Simulation summary

compound  space group  theory  remark  result
Cs₃Rb₂IrO₆  C2/m, no. 12  r2SCAN meta-GGA  -  V/N 20.5 Å3/atom
CaAg₂(SeO₃)₂  C2/m, no. 12  r2SCAN meta-GGA  elastically unstable  crystallographic density Dx 5.35 g/cm^3